{"compound": "monoclinic ZrO2", "space_group": "P2_1/c", "system": "Nb(Zr), charge 0, spin 1/2, about C1 symmetry, nucleus: O with 1 Nb at 2.13 Å and 3 Zr at 2.16 to 2.27 Å, 2.13 Å from the atom with the most spin", "method": "DD-PBE0 on HSE06 geometries", "remark": "the sign means little, as η is near 1", "quadrupole coupling eQVzz/h of ¹⁷O [MHz]": 1.14}